harmonic transition-state theory on r²SCAN+rVV10//rev-vdW-DF2 gives the reaction RuCl4* → RuCl3* + Cl* on Al-terminated RuAl(100) precovered with 6.5 CH3 per nm² (1.07 nm² cell) (remark: the same calculation in rev-vdW-DF2 missed its lab check on clean surfaces' barriers; the layer rearranges into a higher form than its reference, and a lower one may exist; may be too fast, as any rise to the separated fragments isn't counted; may be bound too weakly, as this method favours another spin) a log10 of the forward rate constant in s⁻¹ (200 °C) of 10.3, a log10 of the forward rate constant in s⁻¹ (300 °C) of 10.8, a log10 of the forward rate constant in s⁻¹ (400 °C) of 11.1 and a log10 of the reaction probability per collision from the gas (300 °C, if the layer doesn't block it) of 0.0.